Calculated properties

[PBE] Si2GeO6 (C2, #5), neutral vacant silicon site (VSi), 36 atoms per supercell: mean outward shift of the defect site's first shell of neighbours = -0.272 Å, largest shift of a host atom = 1.030 Å